Simulation summary

formula & symmetry & case & method & remark & result \\
\hline
CuGaSn$_2$O$_6$ & R3 & - & r²SCAN & - & lattice parameter along the a axis 5.310 Å; c-axis length 13.87 Å \\
V$_2$CS$_2$ & P-3m1 & neutral point defect $\mathrm{Va_{C}}$, 35-atom supercell, elemental reference states & HSE06+D3(BJ) & doubtful: it includes the strain energy of another functional's geometry & E$_{form}$ 1.56 eV \\
trigonal cesium hexachlorocerate(IV) (Cs2CeCl6) & P-3m1 & (0001) slab, 12.0 Å film & GGA-PBEsol & - & conduction band minimum below the vacuum level 5.14 eV \\
Mg$_3$Pb$_4$S$_3$Se$_4$ & Cm & point defect $\mathrm{Sb_{Se}}$ (site 4 of 4), site fraction 1/12 & LDA & doubtful: the moment doesn't fit the electron count, so bands are partly filled on this k-mesh & theoretical maximum bandgap in the neighbourhood of the Fermi energy 0.228 eV; theoretical highest occupied to lowest unoccupied eigenvalue gap 0.000 eV \\
TiFe$_4$In & F-43m & neutral point defect $\mathrm{Ti_{In}}$, supercell size: 24 atoms & r²SCAN & doubtful & DOS within ~0.4 eV of E$_F$ 0.647 states/eV per atom; spin polarization ratio near the Fermi energy -24.51 %; net μ$_{spin}$ per cell 30.13 Bohr magnetons; maximum site-projected spin moment 2.481 Bohr magnetons \\
Hf$_3$S$_2$SeTe$_3$ & P31m & two-dimensional (2D) nanosheet, layer count 3 & r2SCAN+rVV10 & - & conduction band minimum below the vacuum level 4.75 eV \\
Ti$_5$Ni$_4$P$_4$ & P-1 & point defect $\mathrm{Co_{Ni}}$, site fraction 1/8 & r2SCAN+rVV10 & - & substitutional energy 0.35 eV \\
ordered CdSn$_{0.5}$Si$_{0.5}$As$_2$ & I-4 & (100) facet, t$_{film}$ = 9.0 Å & r²SCAN & - & conduction band minimum below the vacuum level 4.17 eV \\
CaNi2Ga2 & P4/nmm & (100) surface, 8.2 Å film & mBEEF & - & DOS within ~0.2 eV of E$_F$ 0.550 states/eV per atom \\
SrScAgSSe$_2$ & Cmcm & - & GGA-PBEsol & - & transverse elastic wave velocity in the polycrystal 2.441 km/s; θ$_D$ from the mean sound velocity 288.4 K \\
Cu$_3$GeO$_4$ & Pmn2$_1$ & (010) facet, t$_{film}$ = 10.9 Å & r²SCAN & - & spin polarization ratio near the Fermi energy -97.03 %; maximum site-projected spin moment 0.373 Bohr magnetons \\
Ba$_3$In$_2$Bi$_2$Sb$_2$ & Cm & - & r²SCAN & - & volume per atom 38.2 A^3/atom \\
W$_5$Ag$_2$ & C2/m & - & GGA-PBEsol & - & volume per atom 15.9 A^3/atom \\
InB$_4$Sb$_5$ & Cm & point defect $\mathrm{Si_{B}}$ (site 2 of 2), site fraction 1/12 & optB88-vdW & - & DOS within ~0.4 eV of E$_F$ 0.185 states/eV per atom \\
InGaZnO$_4$ & R3m & point defect $\mathrm{Re_{Ga}}$, site fraction 1/4 & optB88-vdW & doubtful: it includes the strain energy of another functional's geometry & substitutional energy 4.29 eV \\
Ru$_3$Ir$_2$NiAl$_2$ & P4/mmm & - & HSE & - & theoretical bandgap 0.00 eV \\
HfAgZn & P-62m & (10-10) facet, t$_{film}$ = 20.1 Å & GGA-PBEsol & - & surface energy σ 1.82 J/m^2 \\
ordered Zr$_{0.5}$Ti$_{0.5}$VN$_2$ & R-3m & point defect $\mathrm{B_{N}}$ (next to 3 Ti and 3 Zr), dopant: B, 4.17% & r²SCAN & doubtful: the cells may differ in a second way, such as a distortion that only some of them made, so their differences needn't come from the stated change & DOS within ~0.4 eV of E$_F$ 0.541 states/eV per atom \\
ZrNi5Al4 & P4/mmm & - & N12 & - & DOS within ~0.2 eV of E$_F$ 0.574 states/eV per atom \\
TiMoC & R3m & (11-20) surface, 7.5 Å film & LDA & doubtful: the cells may differ in a second way, such as a distortion that only some of them made, so their differences needn't come from the stated change & DOS within ~0.2 eV of E$_F$ 0.859 states/eV per atom \\
HfOsAs & P-62m & - & GGA-PBEsol & - & DOS within ~0.2 eV of E$_F$ 0.561 states/eV per atom \\
Mn2Al5 & R-3m & - & LDA & - & DOS within ~0.4 eV of E$_F$ 0.449 states/eV per atom \\
SrHI & - & point defect $\mathrm{Se_{I}}$ in a sheet, site fraction 1/8 & HSE & - & lattice parameter along the a axis 4.253 Å; distance between the outermost atomic planes 5.849 Å; ⟨d⟩ from the doped site to its 8 NNs 3.159 Å; areal strain based on area per atom -0.312 % \\
Ga4Al4TeSe7 & P3m1 & Zn substituting for Ga (site 2 of 4), 1 in 16 & LDA & - & theoretical maximum bandgap in the neighbourhood of the Fermi energy 0.644 eV; theoretical highest occupied to lowest unoccupied eigenvalue gap 0.000 eV \\